{"formula": "orthorhombic Ga3As2Sb(110)", "sg": "Cmc21, #36", "case": "t_film = 8.1 Å", "xc": "HSE06 hybrid DFT", "computed band gap [eV]": 1.83}